Ag2HgGeS3Te in Cm, (010) surface, 8.0 Å film / HSE06 / calculated energy band gap 2.2 eV
HfTe$_4$ in P4/mcc / HISS / calculated energy band gap 0.0 eV
Co3B in Pnma / HSE06 / calculated energy band gap 0.0 eV [experiment: band gap 0 eV (a metal, no gap)]
WTi2O6, (10-10) film, about 13 Å thick (on the ordered crystal's own axes), with Nb for the outermost Ti / HISS / calculated energy band gap 0.0 eV
V3Rh5 in Amm2 / BEEF-vdW / calculated energy band gap 0.0 eV
Na$_2$AgCl$_3$ in C2/m / PBEsol / calculated energy band gap 2.3 eV
CoNi$_3$ in Imm2 / PBEsol / calculated energy band gap 0.0 eV
BaZn2Bi2 in I4/mmm / r2SCAN+D3(BJ)-ATM / calculated energy band gap 0.0 eV
Cd$_2$SPo in I-42d / HSE06 / calculated energy band gap 0.7 eV
IrCu$_3$ in P6$_3$/mmc / r2SCAN+D3(BJ) / calculated energy band gap 0.0 eV
InGaAlAs$_3$ in P3m1 / PBEsol (remark: doubtful: the gap is so narrow that the bands may be crossed or inverted) / calculated energy band gap 0.1 eV
BaPd$_2$SnSb in P4/nmm / HISS / calculated energy band gap 0.0 eV
Ta$_4$Nb$_3$ in R-3m / PBEsol / calculated energy band gap 0.0 eV
Zr4TeSSe6 in Pm / r2SCAN0 / calculated energy band gap 1.2 eV
TlHgInCl$_6$ in P312 / HSE06 / calculated energy band gap 3.6 eV
BaCa$_3$Pd$_2$O$_6$ in C2 / PBEsol / calculated energy band gap 0.5 eV